Simulation summary

* 2H-MoTe2 (P63/mmc) substitutionally doped with ruthenium to 5.4×10²⁰ cm⁻³ (4.17% of the molybdenum sites), bulk layered crystal, periodic array of neutral dopants, at the undoped r2SCAN+rVV10 lattice, site symmetry mm2, no spin-orbit coupling: r²SCAN on r²SCAN+rVV10 geometries (remark: not checked against measurements; another form is close in energy, and other methods may prefer it) shift on doping of the lowest level into which the valence band edge splits -0.061 eV, spectral weight of the lowest level into which the valence band edge splits 85 %, shift on doping of the second-lowest level into which the valence band edge splits 0.213 eV, spectral weight of the second-lowest level into which the valence band edge splits 10 %